KGaO2 (space group I-42d) / HSE06 / theoretical least direct gap: 4.84 eV / theoretical band gap with spin-orbit coupling: 4.84 eV / density: 3.82 g/cm³ / energy above competing phases: -131 meV/atom; vs lab value: KGaO2 (Pbca): density = 3.78 g/cm³
actinium phosphide (space group R-3m) / r2SCAN / density: 6.79 g/cm³ / energy above competing phases: 48 meV/atom / cohesive energy: 5.17 eV/atom
V3C2As2 (space group P63/mmc) / r2SCAN / volume: 12 Å³/atom
MnIn22SiAs8Se24 (space group Cm) / r2SCAN+rVV10 / energy of formation: -0.6 eV/atom
Lu3Nb6C8 (space group P-31m) / r2SCAN / bulk modulus: 215 GPa
Co5Ni3Pt7 (space group Cmmm) / r2SCAN / net moment: 1.1 μB/atom
Nb6O (space group Pmma) / r2SCAN / bulk modulus: 193 GPa
AgScHfSe2S2 (space group P4122), (110) slab, slab: large / the study of adsorption in HSE06 (starting from r2SCAN's structures) / adsorption energy of NH3 by HSE06: -1.15 eV
NdAgS2 (space group R-3m) / r2SCAN+rVV10 / density: 5.89 g/cm³ / energy above competing phases: 70 meV/atom
CaNb2Se4 (space group Pbcm), (010) slab / r2SCAN+rVV10 (remark: may be polar) / surface energy: 1.2 J/m2
Na2SbAsO6 (space group R3) / r2SCAN+rVV10 / density: 4.76 g/cm³ / energy above competing phases: 12 meV/atom / cohesive energy: 4.27 eV/atom
Cs2MgI2Cl2 (space group I4/mmm) / r2SCAN / net moment: 0.0 μB/atom
NaNiVO4 (space group R-3) / r2SCAN+U / volume: 13 Å³/atom
ordered W0.5Mo0.5Se2 (space group Pm) / r2SCAN+rVV10 / volume: 21 Å³/atom
NaThIr3Si3 (space group P4/nmm) / r2SCAN+rVV10 / energy of formation: -0.9 eV/atom
Lu5Si4 (space group Pnma) / r2SCAN / density: 8.63 g/cm³ / energy above competing phases: 27 meV/atom / cohesive energy: 5.26 eV/atom / states at Fermi level: 0.76 per eV per atom; vs lab value: Lu5Si4 (phase not stated): density = 8.658 g/cm³ (X-ray)
In3AsTe3 (space group I-43m) / HSE06 / theoretical band gap: 1.3 eV
Mn5FeCr6N12 (space group Cmmm) / r2SCAN / bulk modulus: 249 GPa
Sc2MoC2Cl (space group P63/mmc) / r2SCAN / energy of formation: -0.9 eV/atom
Ni6Sn2C (space group Fm-3m) / PBEsol / bulk modulus: 185 GPa
BaLuAgSe3 (space group Cmcm) / r2SCAN / energy of formation: -1.7 eV/atom
Bi7As9O24 (space group P1), (010) slab / r2SCAN / surface energy: 0.1 J/m2
IrO2H (space group R-3m) / r2SCAN / density: 9.94 g/cm³ / energy above competing phases: 153 meV/atom / cohesive energy: 4.56 eV/atom
ordered spinel Li2NiMn3O8 / r2SCAN / density: 4.50 g/cm³ / energy above competing phases: -22 meV/atom / cohesive energy: 4.93 eV/atom
NaLi2Mg6Ga3Te12 (space group P1) / r2SCAN+rVV10 / shear modulus: 11 GPa / Young's modulus: 29 GPa
Sc2Os3Al (space group P63/mmc), (10-11) surface / r2SCAN / work function: 3.5 eV
neodymium aluminate perovskite (space group R-3c) / DD-r2SCANH (remark: 4f levels left out) / excess of the least direct gap over the band gap by DD-r2SCANH: 0.05 eV
cubic perovskite SrTaO3 (space group Pm-3m), (221) slab / r2SCAN / surface energy: 1.3 J/m2
Er3Ni13B2 (space group P6/mmm) / r2SCAN / bulk modulus: 176 GPa
In4AlSbAs4 (space group I-4) / HSE06 / theoretical least direct gap: 0.75 eV / theoretical band gap with spin-orbit coupling: 0.60 eV / density: 5.32 g/cm³ / energy above competing phases: 20 meV/atom
Si5O(AsO4)6 (space group R-3) / LDA / net moment: 0.0 μB/atom
Sc2CoIrSi2 (space group Pmc21) / r2SCAN / density: 7.20 g/cm³ / energy above competing phases: 10 meV/atom / cohesive energy: 5.87 eV/atom / states at Fermi level: 0.29 per eV per atom